Task: estimate the derived from AMSET without the carriers' screening of phonons (r2SCAN's bands fitted to HSE06's, with spin-orbit coupling), and from the phonons' Boltzmann equation (r2SCAN) result for MgCu₂SiSe₄ (I4̄2m).
Answer: peak figure of merit with holes at 600 K for the lattice scaled from 300 K 0.341

Task: estimate the derived from AMSET without the carriers' screening of phonons (r2SCAN's bands fitted to HSE06's, with spin-orbit coupling), and from the phonons' Boltzmann equation (r2SCAN) result for Mg₂Ge₂As₃P (C2).
Answer: peak figure of merit with holes at 600 K for the lattice scaled from 300 K 0.158

Q: What does derived from AMSET without the carriers' screening of phonons (r2SCAN's bands fitted to HSE06's, with spin-orbit coupling), and from the phonons' Boltzmann equation (r2SCAN+rVV10) give for NbSe₂Cl₂ (P1̄)?
A: The peak figure of merit with holes at 600 K for the lattice scaled from 300 K is 0.078.

Q: What does derived from AMSET without the carriers' screening of phonons (r2SCAN's bands fitted to HSE06's, with spin-orbit coupling), and from the phonons' Boltzmann equation (r2SCAN+rVV10) give for Sc₂SeS₂ (Immm)?
A: The peak figure of merit with holes at 600 K for the lattice scaled from 300 K is 0.105.

Q: What does derived from AMSET without the carriers' screening of phonons (r2SCAN's bands fitted to HSE06's, with spin-orbit coupling), and from the phonons' Boltzmann equation (r2SCAN+rVV10) give for Cd₄GeSe₆ (Cc)?
A: The peak figure of merit with holes at 600 K for the lattice scaled from 300 K is 0.444.

Q: What does derived from AMSET without the carriers' screening of phonons (r2SCAN's bands fitted to HSE06's, with spin-orbit coupling), and from the phonons' Boltzmann equation (r2SCAN) give for half-Heusler FeTaSb (F4̄3m)?
A: The peak figure of merit with holes at 600 K for the lattice scaled from 300 K is 0.272.

Task: estimate the derived from AMSET without the carriers' screening of phonons (r2SCAN's bands fitted to HSE06's, with spin-orbit coupling), and from the phonons' Boltzmann equation (r2SCAN+rVV10) result for InZn₂LiTe₄ (I4̄2m).
Answer: peak figure of merit with holes at 600 K for the lattice scaled from 300 K 0.213

Q: What does derived from AMSET without the carriers' screening of phonons (r2SCAN's bands fitted to HSE06's, with spin-orbit coupling), and from the phonons' Boltzmann equation (r2SCAN) give for CdCu₂SiTe₂S₂ (C2)?
A: The peak figure of merit with holes at 600 K for the lattice scaled from 300 K is 0.323.

Q: What does derived from AMSET without the carriers' screening of phonons (r2SCAN's bands fitted to HSE06's, with spin-orbit coupling), and from the phonons' Boltzmann equation (r2SCAN+rVV10) give for Cd4ZnTe5 (R3m)?
A: The peak figure of merit with holes at 600 K for the lattice scaled from 300 K is 0.277.

Q: What does derived from AMSET without the carriers' screening of phonons (r2SCAN's bands fitted to HSE06's, with spin-orbit coupling), and from the phonons' Boltzmann equation (r2SCAN) give for Al₂S₃ (R3̄c)?
A: The peak figure of merit with holes at 600 K for the lattice scaled from 300 K is 0.122.

Q: What does derived from AMSET without the carriers' screening of phonons (r2SCAN's bands fitted to HSE06's, with spin-orbit coupling), and from the phonons' Boltzmann equation (r2SCAN+rVV10) give for Cd₃Te₂S (P3m1)?
A: The peak figure of merit with holes at 600 K for the lattice scaled from 300 K is 0.2.

Task: estimate the derived from AMSET without the carriers' screening of phonons (r2SCAN's bands fitted to HSE06's, with spin-orbit coupling), and from the phonons' Boltzmann equation (r2SCAN+rVV10) result for CuGaTeS (Cc).
Answer: peak figure of merit with holes at 600 K for the lattice scaled from 300 K 0.23

Q: What does derived from AMSET without the carriers' screening of phonons (r2SCAN's bands fitted to HSE06's, with spin-orbit coupling), and from the phonons' Boltzmann equation (r2SCAN+rVV10) give for ZnSrOSe (P6₃mc)?
A: The peak figure of merit with holes at 600 K for the lattice scaled from 300 K is 0.080.

Q: What does derived from AMSET without the carriers' screening of phonons (r2SCAN's bands fitted to HSE06's, with spin-orbit coupling), and from the phonons' Boltzmann equation (r2SCAN) give for SnLi₂Se₃ (Cc)?
A: The peak figure of merit with holes at 600 K for the lattice scaled from 300 K is 0.115.

Task: estimate the derived from AMSET without the carriers' screening of phonons (r2SCAN's bands fitted to HSE06's, with spin-orbit coupling), and from the phonons' Boltzmann equation (r2SCAN+rVV10) result for pyrite-type CdSe2 (Pa-3).
Answer: peak figure of merit with holes at 600 K for the lattice scaled from 300 K 0.816

Q: What does derived from AMSET without the carriers' screening of phonons (r2SCAN's bands fitted to HSE06's, with spin-orbit coupling), and from the phonons' Boltzmann equation (r2SCAN+rVV10) give for CdAg₂SiTe₄ (I4̄) (temperature: 300)?
A: The peak figure of merit with holes at 600 K for the lattice scaled from 300 K is 1.38.

Task: estimate the derived from AMSET without the carriers' screening of phonons (r2SCAN's bands fitted to HSE06's, with spin-orbit coupling), and from the phonons' Boltzmann equation (r2SCAN+rVV10) result for SnGa₄Sb₂Te (I4̄2m).
Answer: peak figure of merit with holes at 600 K for the lattice scaled from 300 K 0.309

Q: What does derived from AMSET without the carriers' screening of phonons (r2SCAN's bands fitted to HSE06's, with spin-orbit coupling), and from the phonons' Boltzmann equation (r2SCAN+rVV10) give for SbS₂ (C2/m)?
A: The peak figure of merit with holes at 600 K for the lattice scaled from 300 K is 0.5.

Task: estimate the derived from AMSET without the carriers' screening of phonons (r2SCAN's bands fitted to HSE06's, with spin-orbit coupling), and from the phonons' Boltzmann equation (r2SCAN) result for 10H-SiC (P3m1).
Answer: peak figure of merit with holes at 600 K for the lattice scaled from 300 K 0.0063

Task: estimate the derived from AMSET without the carriers' screening of phonons (r2SCAN's bands fitted to HSE06's, with spin-orbit coupling), and from the phonons' Boltzmann equation (r2SCAN+rVV10) result for InBiS₃ (P2₁/m).
Answer: peak figure of merit with holes at 600 K for the lattice scaled from 300 K 0.56

Q: What does derived from AMSET without the carriers' screening of phonons (r2SCAN's bands fitted to HSE06's, with spin-orbit coupling), and from the phonons' Boltzmann equation (r2SCAN) give for CuBS2 (I-42d)?
A: The peak figure of merit with holes at 600 K for the lattice scaled from 300 K is 0.243.

Q: What does derived from AMSET without the carriers' screening of phonons (r2SCAN's bands fitted to HSE06's, with spin-orbit coupling), and from the phonons' Boltzmann equation (r2SCAN+rVV10) give for Zn₂Hg₂TeS₃ (C2)?
A: The peak figure of merit with holes at 600 K for the lattice scaled from 300 K is 0.572.

Q: What does derived from AMSET without the carriers' screening of phonons (r2SCAN's bands fitted to HSE06's, with spin-orbit coupling), and from the phonons' Boltzmann equation (r2SCAN+rVV10) give for GaAlSb2 (R3m)?
A: The peak figure of merit with holes at 600 K for the lattice scaled from 300 K is 0.138.

Task: estimate the derived from AMSET without the carriers' screening of phonons (r2SCAN's bands fitted to HSE06's, with spin-orbit coupling), and from the phonons' Boltzmann equation (r2SCAN) result for spinel Al₂CdS₄ (Fd3̄m).
Answer: peak figure of merit with holes at 600 K for the lattice scaled from 300 K 0.254